DFT results

Task: estimate the PET-OMat-S (machine-learned potential) result for ordered Zr₀.₄Ti₀.₆N in #71.
Answer: enthalpy of formation -1.74 eV atom⁻¹

Task: estimate the r²SCAN result for Cs₂Mg₂KTlTe₄ in #8.
Answer: enthalpy of formation -1.07 eV atom⁻¹

Task: estimate the LDA result for Sb₃Te₂ in #166 (remark: doubtful: it includes the strain energy of another functional's geometry).
Answer: enthalpy of formation -0.02 eV atom⁻¹

Q: What does GGA-PBEsol give for BaNCOI in Pnma?
A: The enthalpy of formation is -1.46 eV atom⁻¹.

Q: What does GGA-PBEsol give for Ba₄LiAg₃Hf₂S₁₀ in #1?
A: The enthalpy of formation is -1.50 eV atom⁻¹.

Task: estimate the HSE result for Cu₂InSb in #26.
Answer: enthalpy of formation 0.01 eV atom⁻¹

Task: estimate the HSE result for CuAlSSe in Ama2.
Answer: enthalpy of formation -0.83 eV atom⁻¹

Task: estimate the PBEsol+D3(BJ) result for BaH₂TeO₂F₄ in #31 (remark: doubtful: it includes the strain energy of another functional's geometry).
Answer: enthalpy of formation -2.20 eV atom⁻¹

Q: What does HSE give for Ni10Au2InCo3 in Pmmm (remark: doubtful: it includes the strain energy of another functional's geometry)?
A: The enthalpy of formation is -0.04 eV atom⁻¹.

Q: What does r²SCAN give for W₃ReSSe₇ in #6 (remark: doubtful: it includes the strain energy of another functional's geometry)?
A: The enthalpy of formation is -0.52 eV atom⁻¹.

Q: What does PET-OMAD-S (machine-learned potential) give for Sc2Ru3In in Cmmm?
A: The enthalpy of formation is -0.34 eV atom⁻¹.

Task: estimate the PET-MAD-S 1.6 (machine-learned potential) result for Al2B2PSbAs2 in P1.
Answer: enthalpy of formation 0.00 eV atom⁻¹

Q: What does r²SCAN give for CaAg4P2 in Cmmm?
A: The enthalpy of formation is -0.35 eV atom⁻¹.

Task: estimate the BEEF-vdW result for TaAu5 in Amm2 (remark: doubtful: it includes the strain energy of another functional's geometry).
Answer: enthalpy of formation 0.11 eV atom⁻¹

Q: What does GGA-PBEsol give for MgAg₂In in #225?
A: The enthalpy of formation is -0.19 eV atom⁻¹.

Task: estimate the optB86b-vdW result for InBiSe2 in R-3m (remark: doubtful: it includes the strain energy of another functional's geometry).
Answer: enthalpy of formation -0.40 eV atom⁻¹